pristine W(110) compared with an amorphous Si₃N₄ surface carrying 4.3 NH₂ and 4.3 NH groups per nm², initial uptake of MoCl5 after the inhibitor 1-hexene (100 Pa; a layer with a one-molecule gap in each cell wherever it stays), gas-phase precursor at a pressure of 10 Pa; transition-state theory on optB88-vdW//r2SCAN+rVV10 (no better than guessing on published processes) (remark: r2SCAN+rVV10 missed its lab check on sticking probabilities; first steps on ideal surfaces, not a film's selectivity; one patch of a glass that a learned potential made; the slab has a lower form; this approach missed its lab check on selectivity; uptake on Si3N4 may be too high; uptake on W(110) is rough); log10 of the uptake rate on W(110) over that on Si3N4 (250 °C) 0.0; log10 of the uptake rate on W(110) over that on Si3N4 (400 °C) -0.1